Calculations on Mg4CuO5 [I4/m, No. 87] with MACE-MPA-0 (machine-learned potential) yield a G_VRH of 80.06 GPa, a VRH-averaged elastic modulus E of 205.1 GPa, an elastic stiffness constant C11 of 241.7 GPa, an elastic stiffness constant C12 of 113.6 GPa, an elastic stiffness constant C13 of 111.3 GPa and an elastic stiffness constant C33 of 248.2 GPa.
Calculations on SrCaFeGeO6 [P4/nmm, No. 129] with PET-OMat-S (machine-learned potential) yield a G_VRH of 92.79 GPa, a VRH-averaged elastic modulus E of 226.0 GPa, a largest normal-mode wavenumber at the simulation cell's Brillouin-zone center of 746.2 cm^-1, a total-energy difference E − E(ordered F-43m) of -3.152 meV atom⁻¹, a ν (Hill average) of 0.218 and a longitudinal wave speed cL in a polycrystal of 7.111 km/s.
With PET-OMAD-S (machine-learned potential), we obtain for Rh7Ag [Fm-3m, No. 225] a G_VRH of 142.3 GPa, a VRH-averaged elastic modulus E of 362.7 GPa, an elastic stiffness constant C11 of 406.9 GPa, an elastic stiffness constant C12 of 199.3 GPa, an elastic stiffness constant C44 of 175.7 GPa and a ν (Hill average) of 0.275.
With PET-OMat-S (machine-learned potential), we obtain for ScZr4Tl5 [P4/mmm, No. 123] a G_VRH of 37.53 GPa, a VRH-averaged elastic modulus E of 97.16 GPa, an elastic stiffness constant C11 of 125.3 GPa, an elastic stiffness constant C12 of 46.20 GPa, an elastic stiffness constant C13 of 62.96 GPa and an elastic stiffness constant C33 of 114.2 GPa.
Calculations on SrPdTl [P-62m, No. 189] with PET-OMat-S (machine-learned potential) yield a G_VRH of 20.21 GPa, a VRH-averaged elastic modulus E of 52.83 GPa, an elastic stiffness constant C11 of 72.82 GPa, an elastic stiffness constant C12 of 35.73 GPa, an elastic stiffness constant C13 of 34.67 GPa and an elastic stiffness constant C33 of 57.98 GPa.
With SevenNet-l3i5 (machine-learned potential), we obtain for Ca2AlO4 [I4/mmm, No. 139] a G_VRH of 50.77 GPa, a VRH-averaged elastic modulus E of 135.2 GPa, an elastic stiffness constant C11 of 207.0 GPa, an elastic stiffness constant C12 of 72.36 GPa, an elastic stiffness constant C13 of 106.7 GPa and an elastic stiffness constant C33 of 231.9 GPa.
Calculations on Zr2Ti2BiSb [I4mm, No. 107] with SevenNet-0 (machine-learned potential) yield a G_VRH of 24.14 GPa, a VRH-averaged elastic modulus E of 67.57 GPa, an elastic stiffness constant C11 of 113.4 GPa, an elastic stiffness constant C12 of 105.6 GPa, an elastic stiffness constant C13 of 101.4 GPa and an elastic stiffness constant C33 of 200.2 GPa.
Calculations on BaLaFeSnO6 [Pc, No. 7] (constrained to the SrLaFeSnO6 lattice) with HSE06 yield a G_VRH of 84.68 GPa, a VRH-averaged elastic modulus E of 221.1 GPa, a maximum local spin moment of 4.157 μ_B, a ν (Hill average) of 0.306, a longitudinal wave speed cL in a polycrystal of 6.510 km/s and a transverse sound velocity vt of the polycrystalline aggregate of 3.443 km/s.
Calculations on CsPdO6I [P312, No. 149] with PBEsol yield a G_VRH of 23.28 GPa, a VRH-averaged elastic modulus E of 61.08 GPa, an elastic stiffness constant C11 of 139.6 GPa, an elastic stiffness constant C12 of 67.21 GPa and an elastic stiffness constant C13 of 20.32 GPa.
With MACE-MPA-0 (machine-learned potential), we obtain for AgFeBr2I2 [C2, No. 5] (remark: doubtful: it relaxed to a cell whose proportions differ from the given one's by over 8%) a G_VRH of 3.81 GPa, a VRH-averaged elastic modulus E of 9.44 GPa, a largest normal-mode wavenumber at the simulation cell's Brillouin-zone center of 253.6 cm^-1, a ν (Hill average) of 0.238, a longitudinal wave speed cL in a polycrystal of 1.651 km/s and a transverse sound velocity vt of the polycrystalline aggregate of 0.969 km/s.
With SevenNet-l3i5 (machine-learned potential), we obtain for Mg2Al [Cmcm, No. 63] a G_VRH of 8.88 GPa, a VRH-averaged elastic modulus E of 25.01 GPa, an energy relative to the C2/c phase of -1.84 meV atom⁻¹, a ν (Hill average) of 0.408, a longitudinal wave speed cL in a polycrystal of 5.287 km/s and a transverse sound velocity vt of the polycrystalline aggregate of 2.084 km/s.
Calculations on Ba2AuN [R-3m, No. 166] with MACE-MPA-0 (machine-learned potential) yield a G_VRH of 15.44 GPa, a VRH-averaged elastic modulus E of 40.58 GPa, an elastic stiffness constant C11 of 56.50 GPa, an elastic stiffness constant C12 of 26.78 GPa, an elastic stiffness constant C13 of 25.31 GPa and an elastic stiffness constant C33 of 59.05 GPa.